C interstitial at the asymmetric Σ17 (1 5̄ 5)/(7̄ 1̄ 1) grain boundary in bcc Mo (misorientation 61.9°), ML-potential energy ranking 61 of 64 (1 = lowest energy), solute loading 0.71 atoms per nm² by r²SCAN + Landauer transport (remark: this method missed its lab check on pure metals' clean boundaries) -> specific resistance added to the clean boundary's 0.051 fΩ m², specific resistance 1.00 fΩ m², mean electron reflection probability (incident from the (1 -5 5) grain) 53.4 %, mean electron reflection probability (incident from the (-7 -1 1) grain) 55.9 %, Landauer conductance per area 0.5449 ×10¹⁵ S/m²
N at the (10-12)[1-210] symmetric tilt grain boundary in hcp Ru, interstitial, 5.84 solute atoms per nm² by r²SCAN + Landauer transport (remark: this method missed its lab check on pure metals' clean boundaries; may not be converged) -> specific resistance added to the clean boundary's 0.066 fΩ m², specific resistance 0.610 fΩ m², mean electron reflection probability 51.5 %, Landauer conductance per area 0.8442 ×10¹⁵ S/m²
P at the Σ3(112)[11̄0] symmetric tilt GB in fcc Cu, substitutional solute on the Cu site, 3.19 atoms nm⁻² by r²SCAN + Landauer transport (remark: this method missed its lab check on pure metals' clean boundaries; may not be converged) -> specific resistance added to the clean boundary's 0.26 fΩ m², specific resistance 0.365 fΩ m², mean electron reflection probability 29.2 %, Landauer conductance per area 0.7988 ×10¹⁵ S/m²